DFT results

## Mg4S2SeTe (space group #156), neutral vacancy on the Mg sublattice (next to 3 S and 1 Se), 32-atom cell
DFT-r2SCAN results
remark: doubtful: the moment doesn't fit the electron count, so bands are partly filled on this k-mesh
net spin magnetic moment per cell: 1.175 Bohr magnetons
largest local magnetic moment (spin contribution): 0.200 Bohr magnetons

## ZrNb2CN2 (space group #12), Zr-site Sc, 1 in 5
DFT-r2SCAN results
density of states N(E) averaged over approximately E_F ± 0.4 eV: 0.346 states/eV per atom